1. triclinic Si2Sb2TeSe5 (space group P1): r²SCAN+D3(BJ) lattice constant a 6.759 Å, lattice constant b 6.788 Å, lattice constant c 7.906 Å, density 4.976 g/cm³, mean distance to the nearest neighbour 2.430 Å, shortest distance from Sb to its first shell of neighbours 2.878 Å
2. cubic PtAg3 (space group Pm-3m), +1% biaxial strain parallel to (111): r2SCAN lattice constant a 4.066 Å, density 12.82 g/cm³, mean distance to the nearest neighbour 2.857 Å, shortest distance from Pt to its first shell of neighbours 2.857 Å, longest distance from Pt to its first shell of neighbours 2.893 Å, strain normal to the (111) plane -0.915 %
3. triclinic MgCdSn2P2As2 (space group P1), under uniaxial strain of +3% in the [100] direction: HSE06 lattice constant a 6.199 Å, lattice constant b 5.962 Å, lattice constant c 7.198 Å, density 4.540 g/cm³, mean distance to the nearest neighbour 2.560 Å, shortest distance from Cd to its first shell of neighbours 2.591 Å
4. Zn3SnTe4 (space group I-42m): HSE06 lattice constant a 6.432 Å, lattice constant c 12.70 Å, density 5.214 g/cm³, mean distance to the nearest neighbour 2.727 Å